Calculated properties

Calculations on PbSnSSe (space group R3m) (+1.6% uniaxial strain along [1-100]) with PBEsol yield a volume of 26 Å³ per atom.

With PBEsol, we obtain for GaAlN2 (space group P4/nmm) (+0.8% biaxial strain in the (001) plane) a volume of 9 Å³ per atom.

With LDA, we obtain for Li2PtSb (space group F-43m) a volume of 15 Å³ per atom.

Calculations on KRb2BP2 (space group I4/mmm) with PET-OMat-S (machine-learned potential) yield a volume of 37 Å³ per atom.